| formula | symmetry | theory | result |
|---|---|---|---|
| monoclinic Rb₅Na₇Lu₄F₂₄ | P2 | r2SCAN, of the electrons alone, at long wavelengths | real part of the refractive index 1.423; optical anisotropy Δn 0.003 |
| tetragonal K₄Cd₆As₅ | I4/mmm | r2SCAN | crystallographic density D_x 4.88 g/cc; formation energy ΔE_cp relative to the most competing phases 55 meV per atom; cohesive energy per atom 2.04 eV/atom; Fermi-level density of states 0.12 per eV per atom |
| rhombohedral Tc₄Fe₂GeSi | R-3m | PBE | magnetic moment 0.00 Bohr magnetons per atom |
| orthorhombic MgAgGa | Pnma | r2SCAN, from the optical spectrum | Drude plasma frequency 5.44 eV |